rev-vdW-DF2 gives an adatom of Ni on free-standing monolayer MoS2 (2H) under 4% biaxial tension a stable charge state at midgap Fermi level of 0.00 e.